optB88-vdW//rev-vdW-DF2 run on AlCl2F on the Al-terminated (10-11) surface of Ni2Al3 (remark: the same calculation in rev-vdW-DF2 missed its lab check on binding energies) finished: harmonic free energy of adsorption at 10 Pa (200 °C) = -1.37 eV, harmonic free energy of adsorption at 10 Pa (300 °C) = -1.11 eV, harmonic free energy of adsorption at 10 Pa (400 °C) = -0.86 eV